- Zn2SiS4 (#26): r²SCAN heat of formation -0.9 eV/atom
- Mn2Cs3As2F13 (#12): r2SCAN+U heat of formation -2.7 eV/atom
- C3H7O3Br (#1): r²SCAN heat of formation -0.4 eV/atom
- Co5Hf (#191): r²SCAN heat of formation -0.1 eV/atom
- ThPb2KrO4 (#123): r2SCAN+rVV10 heat of formation -2.2 eV/atom
- Li10Ca3O11B2 (#12): r²SCAN heat of formation -2.5 eV/atom
- RuCoSr2O6 (#36): r2SCAN+U heat of formation -2.1 eV/atom
- ReVO6 (#1): r²SCAN heat of formation -2.0 eV/atom